formula  system  theory  remark  E_TS − E(gas-phase reactant) [eV]
elementary step Mo((CH3)3CN)2(N(CH3)2)2(ads) → Mo((CH3)3CN)2(CH3NCH2)(N(CH3)2)(ads) + H(ads) on CO-precovered Mo(110) (9.1 CO nm⁻²)  slab area 1.75 × 10⁻¹⁴ cm² per cell  r2SCAN+rVV10//rev-vdW-DF2  the same calculation in rev-vdW-DF2 missed its lab check on clean surfaces' barriers; any barrier to entering the layer is left out  -0.91
reaction Ru(acac)3* → Ru(acac)2* + acac* on Ru(0001) predosed with 5.0 CH3 per nm²  1.59 nm² cell, acac: acetylacetonate  RPBE//rev-vdW-DF2  the barrier may be too high, as the path starts above the reactants' lowest state; a lower path may have been missed  5.09